PBEsol+DMFT predicts that CoPt$_7$ in Fm-3m has a maximum long-time d-shell magnetic moment in the paramagnetic phase of 1.899 Bohr magnetons and a largest instantaneous d-shell magnetic moment of 2.016 Bohr magnetons.
PBEsol+DMFT predicts that NbCd$_3$ in Pm-3m has a maximum long-time d-shell magnetic moment in the paramagnetic phase of 0.274 Bohr magnetons, a largest instantaneous d-shell magnetic moment of 1.879 Bohr magnetons and a m*/m$_{band}$ of 1.216.
PBEsol+DMFT predicts that WTiO$_4$ in I4$_1$md (+1.6% (001) biaxial strain) has a maximum long-time d-shell magnetic moment in the paramagnetic phase of 0.080 Bohr magnetons, a largest instantaneous d-shell magnetic moment of 1.225 Bohr magnetons and a m*/m$_{band}$ of 1.046.
PBEsol+DMFT predicts that NbMn$_8$Co$_3$ in P3m1 has a maximum long-time d-shell magnetic moment in the paramagnetic phase of 0.574 Bohr magnetons, a largest instantaneous d-shell magnetic moment of 2.088 Bohr magnetons and a m*/m$_{band}$ of 1.658.
PBEsol+DMFT predicts that NbCo2 in P63/mmc (-1.5% uniaxial strain along [0001]) has a maximum long-time d-shell magnetic moment in the paramagnetic phase of 0.341 Bohr magnetons, a largest instantaneous d-shell magnetic moment of 1.751 Bohr magnetons and a m*/m$_{band}$ of 1.423.
PBEsol+DMFT gives CrCo2Ge in P4/mmm (+0.8% biaxial strain in the (110) plane) a maximum long-time d-shell magnetic moment in the paramagnetic phase of 2.952 Bohr magnetons and a largest instantaneous d-shell magnetic moment of 3.324 Bohr magnetons.
PBEsol+DMFT predicts that Co$_4$Ni$_5$ in I4/mmm has a maximum long-time d-shell magnetic moment in the paramagnetic phase of 0.967 Bohr magnetons, a largest instantaneous d-shell magnetic moment of 1.658 Bohr magnetons and a m*/m$_{band}$ of 2.357.
PBEsol+DMFT predicts that Ti$_3$Co$_5$Al$_4$ in Pmm2 has a maximum long-time d-shell magnetic moment in the paramagnetic phase of 0.307 Bohr magnetons, a largest instantaneous d-shell magnetic moment of 1.673 Bohr magnetons and a m*/m$_{band}$ of 1.467.
PBEsol+DMFT gives Nd$_2$MnReSn$_2$ in P-4m2 (3 GPa) a maximum long-time d-shell magnetic moment in the paramagnetic phase of 3.107 Bohr magnetons and a largest instantaneous d-shell magnetic moment of 3.348 Bohr magnetons.
PBEsol+DMFT gives MnAu$_9$Cu$_2$ in P4/mmm (15 GPa) a maximum long-time d-shell magnetic moment in the paramagnetic phase of 3.953 Bohr magnetons and a largest instantaneous d-shell magnetic moment of 4.033 Bohr magnetons.
PBEsol+DMFT predicts that ZnRhTe in F-43m (-2.4% biaxial strain in the (110) plane) has a maximum long-time d-shell magnetic moment in the paramagnetic phase of 0.053 Bohr magnetons, a largest instantaneous d-shell magnetic moment of 1.063 Bohr magnetons and a m*/m$_{band}$ of 1.076.
PBEsol+DMFT gives Fe$_3$Co$_4$Si in P4/mmm a maximum long-time d-shell magnetic moment in the paramagnetic phase of 2.515 Bohr magnetons and a largest instantaneous d-shell magnetic moment of 2.742 Bohr magnetons.
PBEsol+DMFT predicts that NiSiS in Pca2$_1$ (in the PtSiS lattice) has a maximum long-time d-shell magnetic moment in the paramagnetic phase of 0.010 Bohr magnetons and a largest instantaneous d-shell magnetic moment of 1.043 Bohr magnetons.
PBEsol+DMFT predicts that Fe13Ga3 in Amm2 has a maximum long-time d-shell magnetic moment in the paramagnetic phase of 2.291 Bohr magnetons and a largest instantaneous d-shell magnetic moment of 2.590 Bohr magnetons.
PBEsol+DMFT gives Fe$_3$GeO$_4$ in I-42m (6 GPa) (remark: not the ground state) a maximum long-time d-shell magnetic moment in the paramagnetic phase of 3.782 Bohr magnetons and a largest instantaneous d-shell magnetic moment of 3.818 Bohr magnetons.
PBEsol+DMFT gives MnMoO$_4$ in C2/c (in the CuMoO$_4$ lattice) a maximum long-time d-shell magnetic moment in the paramagnetic phase of 4.742 Bohr magnetons and a largest instantaneous d-shell magnetic moment of 4.770 Bohr magnetons.
PBEsol+DMFT gives Rb3NiH6 in Fm-3m a maximum long-time d-shell magnetic moment in the paramagnetic phase of 0.102 Bohr magnetons, a largest instantaneous d-shell magnetic moment of 0.949 Bohr magnetons and a m*/m$_{band}$ of 1.085.
PBEsol+DMFT predicts that CdMn3Se2Te2 in R3m (remark: not the ground state) has a maximum long-time d-shell magnetic moment in the paramagnetic phase of 4.846 Bohr magnetons and a largest instantaneous d-shell magnetic moment of 4.862 Bohr magnetons.
PBEsol+DMFT gives FeCoAl$_2$ in I4/mmm a maximum long-time d-shell magnetic moment in the paramagnetic phase of 0.363 Bohr magnetons, a largest instantaneous d-shell magnetic moment of 1.635 Bohr magnetons and a m*/m$_{band}$ of 1.474.
PBEsol+DMFT predicts that CrAu$_5$ in Cmmm (-3.6% axial strain along [010] at fixed cross-section) has a maximum long-time d-shell magnetic moment in the paramagnetic phase of 4.384 Bohr magnetons and a largest instantaneous d-shell magnetic moment of 4.459 Bohr magnetons.
PBEsol+DMFT predicts that Ir$_{12}$Co$_2$Ni in I4/m (+1.6% (001) biaxial strain) has a maximum long-time d-shell magnetic moment in the paramagnetic phase of 0.559 Bohr magnetons, a largest instantaneous d-shell magnetic moment of 1.585 Bohr magnetons and a m*/m$_{band}$ of 1.278.
PBEsol+DMFT predicts that Y$_4$CoCuS$_2$ in Amm2 has a maximum long-time d-shell magnetic moment in the paramagnetic phase of 0.285 Bohr magnetons, a largest instantaneous d-shell magnetic moment of 1.466 Bohr magnetons and a m*/m$_{band}$ of 1.162.
PBEsol+DMFT gives Zr2TiCN2 in P3m1 (+2.4% shear strain between [0001] and [1-100]) a maximum long-time d-shell magnetic moment in the paramagnetic phase of 0.074 Bohr magnetons, a largest instantaneous d-shell magnetic moment of 1.443 Bohr magnetons and a m*/m$_{band}$ of 1.050.
PBEsol+DMFT predicts that AuCo$_2$Sn$_2$ in Pmma (in the CuCo$_2$Sn$_2$ lattice) has a maximum long-time d-shell magnetic moment in the paramagnetic phase of 0.244 Bohr magnetons, a largest instantaneous d-shell magnetic moment of 1.365 Bohr magnetons and a m*/m$_{band}$ of 1.432.